With HSE06 on r²SCAN geometries, we obtain for an In atom (bonded to 4 O; 3.10 Å from the defect) at interstitial H (charge -1; as H on metal; nearest metals Zn at 1.7 Å, In at 2.0 Å, Zn at 2.5 Å, In at 3.1 Å and In at 3.3 Å) in In-Zn-O in the amorphous phase (In:Zn at. ratio 2:1) (remark: such values missed their lab check, which had only other elements; a learned potential made the glass; usually not the lowest form at this charge; includes a lasting rearrangement of the glass) a ¹¹⁵In C_Q of 249 MHz. With r²SCAN ΔSCF on HSE06 geometries, we obtain for an O atom (bonded to 1 C at 1.42 Å and 1 Si at 1.68 Å with an angle of 116°; 1.4 Å from the defect's centre; 0.4 Å into the amorphous SiO2 from the interface) at a Si vacancy (charge +1; spin moment 1 μB; 0.7 Å into the 4H-SiC from the interface) in a stack of SiO2 on 4H-SiC(11-20) (remark: atoms' shifts narrowly missed their lab check; one small model of the interface; the mean of any spin-split line; includes a wider rearrangement of the stack; atoms move off their sites) an O 1s binding energy shift with respect to the same atom without the defect of 0.81 eV.